First-principles data

Calculations on the point defect V_Hf in monoclinic hafnia (total spin moment of 1 μB in the -1 charge state and 0 μB in the -2 charge state, with a metastable structure in the -2 charge state) with hybrid DFT (HSE06) (remark: one charge is never the lowest (negative U); such values missed their lab check) yield a Franck–Condon energy EFC in final charge state -1, from the ground-state geometry of initial charge state -2 of 1.73 eV and a Franck–Condon energy EFC in final charge state -2, from the ground-state geometry of initial charge state -1 of 1.93 eV. With scalar-relativistic PBE0, we obtain for the Li–Be pair (neutral atoms, isolated) (lowest-lying state found, measured from the free-atom dissociation limit) (remark: not checked against measurements) a two-body interaction energy at 1.2 Å separation of 5.599 eV, a two-body interaction energy at 1.3 Å separation of 4.227 eV, a two-body interaction energy at 1.4 Å separation of 3.110 eV, a two-body interaction energy at 1.5 Å separation of 2.222 eV, a two-body interaction energy at 1.6 Å separation of 1.534 eV and a two-body interaction energy at 1.8 Å separation of 0.646 eV.